Computed values

| Formula | Symmetry | System | Theory | Remark | Vacuum work function [eV] |
|---|---|---|---|---|---|
| Cu8Fe | No. 139 | (0 0 1) slab, 5.3 Å thin film | DFT (r2SCAN) | not the ground state | 4.55 |
| CuIr | No. 12 | (1 0 0) slab, 17.1 Å thin film | DFT-PBEsol | - | 5.36 |
| NiRh5 | - | (110)-oriented film, t_film ≈ 8 Å, surface ∥ parent {100}_cubic, outermost Ni → Pd | DFT (r2SCAN) | - | 5.10 |
| Ni6RhZr2 | No. 12 | (0 0 1) slab, 12.0 Å thin film | DFT (LDA) | - | 4.76 |